* La9Ru2Sn3 in P-3m1: DFT (PBEsol) volume 30.6 Å³ per atom
* beta-gallium sesquiselenide, under +3.6% shear between [100] and [010]: PET-OMat-S (machine-learned potential) energy relative to the unstrained cell 2.213 meV/atom, shear stress 0.774 GPa
* HfZr3Pb2As2 in P3m1: DFT (PBEsol) volume 22.1 Å³ per atom
* Mg3Y3Hg3TlIn2 in Imm2, under +0.75% shear between [010] and [001]: r2SCAN meta-GGA mean distance to the nearest neighbour 3.100 Å, shortest distance from Mg to its first shell of neighbours 3.067 Å, longest distance from Mg to its first shell of neighbours 3.192 Å